First-principles data

- amorphous GaZnO_x (Ga/Zn = 1/1), O atom (bonded to 2 Ga and 2 Zn at 1.82 to 2.39 Å), quenched structure 1, no defects: LAK on r2SCAN geometries (remark: such values missed their lab check; a learned potential made the glass) nuclear quadrupole coupling constant C_Q of ¹⁷O -4.14 MHz
- amorphous InGaZnO4 of low density (5.24 g/cm³), O atom (bonded to 2 Ga and 1 Zn; 3.61 Å from the defect) at an O vacancy (charge 0; the missing O was bonded to 1 In and 2 Zn; nearest metals In at 1.7 Å, Zn at 1.7 Å, Zn at 2.9 Å, Ga at 3.1 Å and Ga at 3.3 Å): DFT-r2SCAN (remark: such values missed their lab check; a learned potential made the glass) nuclear quadrupole coupling constant C_Q of ¹⁷O 5.43 MHz, electric field gradient asymmetry parameter 0.19
- a-In–Ga–Zn–O with cation ratio In:Ga:Zn = 2:2:1, O atom (bonded to 2 In and 1 Ga; 3.82 Å from the defect) at interstitial H (charge -1; as a hydroxyl; nearest metals Ga at 2.3 Å, Ga at 2.8 Å, In at 2.9 Å, Zn at 2.9 Å and In at 3.3 Å): DFT-r2SCAN (remark: such values missed their lab check; a learned potential made the glass; metals trap two of the electrons, and in HSE06 such forms are almost never as stable as charge +1; includes a lasting rearrangement of the glass) nuclear quadrupole coupling constant C_Q of ¹⁷O 5.42 MHz, electric field gradient asymmetry parameter 0.58
- a-In–Ga–Zn–O with cation ratio In:Ga:Zn = 1:2:1, O atom (bonded to 3 Ga at 1.82 to 2.09 Å), quenched structure 4, no defects: r2SCAN with semicore states (remark: such values missed their lab check; a learned potential made the glass) nuclear quadrupole coupling constant C_Q of ¹⁷O 5.81 MHz